DFT results

Compound  Case  Method  Remark  Result
formation of SiF₂* and an adsorbed fluorine atom from SiF₃* on silicon-terminated C49-type TiSi₂(021) (Miller indices for a < c < b)  -  RPBE//rev-vdW-DF2  -  activation barrier from the adsorbed reactant 0.79 eV
InGaZnO₄ with an amorphous structure  Zn atom (bonded to 4 O at 1.91 to 2.07 Å), quenched structure 1, no defects  DFT (r2SCAN)  such values missed their lab check; a learned potential made the glass  quadrupole coupling C_Q of ⁶⁷Zn 15.3 MHz; field-gradient asymmetry η 0.66
the reaction dmap* + HI* → Hdmap* + I* on Ni(111)  Hdmap: 1-dimethylamino-2-propanol, dmap: 1-dimethylamino-2-propoxide  r²SCAN+rVV10//rev-vdW-DF2  the same calculation in rev-vdW-DF2 missed its lab check; the path may rise further; only an estimate, as no saddle converged  activation barrier from the separately adsorbed reactants 0.77 eV
short-circuited SrRuO₃/PbTiO₃/SrRuO₃ (001) capacitor with a tetragonal P4mm film and RuO₂-terminated electrodes  ferroelectric thickness 17 cation layers, PbO terminal planes, -2% strain along both in-plane axes, cubic perovskite SrRuO₃ contacts strained to match the film, ideally abrupt interfaces, one domain  r²SCAN+rVV10  not checked against measurements  lower principal strain of the electrode to fit the film (positive if tensile) -3.0 %; higher principal strain of the electrode to fit the film (positive if tensile) -3.0 %